First-principles data

Calculations on substitutional Cd on the W site in freestanding 2H-WS₂ monolayer with rev-vdW-DF2 (remark: not checked against measurements) yield an E_form (neutral, hcp Cd and bcc W references) of 5.75 eV. With HSE06, we obtain for a nearest-neighbor Cl_Se–Cl_Se pair on opposite sides of a free-standing 2H-WSe₂ monolayer (remark: a lower bound, as the guest's own compounds aren't counted; not checked against measurements) an energy of formation when neutral, tungsten-rich, taking chlorine from Cl₂ gas of 0.56 eV and an energy of formation when neutral, selenium-rich, taking chlorine from Cl₂ gas of 2.50 eV.